Q: What does rVV10 give for Ba2SrTl3S3Cl3 (space group Cm)?
A: The formation enthalpy is -1.75 eV per atom.